First-principles data

| Compound | Symmetry | Method | Remark | Total energy with respect to the NiAs structure type [meV/atom] |
|---|---|---|---|---|
| hexagonal CdSe | - | rSCAN | doubtful: it includes the strain energy of another functional's geometry | -144.3 |
| cubic NbS | Fm-3m | DFT-HSE06 | doubtful: it includes the strain energy of another functional's geometry | 559.1 |